First-principles data

formula; space group; theory; result
CuNiO(PO4); C2/c; r²SCAN; volume 10 Å^3/atom
MgGaBO4; I-4; r²SCAN; mass density 3.79 g/cm^3
strontium lutetium mercury oxide (Sr2Lu2Hg3O8); R-3m; HSE; calculated smallest valence-to-conduction band separation at the same k-point 3.88 eV
Sr-Ir-Ga compound SrIr2Ga3; P6/mmm; r²SCAN; E_form -0.5 eV/atom
lithium vanadium oxide (Li2VO2); P-3m1; HSE; net spin moment 0.0 μ_B/atom
Au-In-Pb compound AuInPb; P42/mmc; r²SCAN; E_form -0.2 eV/atom
potassium tungsten technetium oxide (K2WTcO6); P-6m2; r²SCAN; "largest local moment 1.30 μB; μ0M 0.00 T; energy of the lowest non-ferromagnetic order relative to the ferromagnetic state -147 meV per magnetic atom"
GdTe2 (gadolinium ditelluride); Pbcm; r²SCAN; D(EF) 0.427 per eV per atom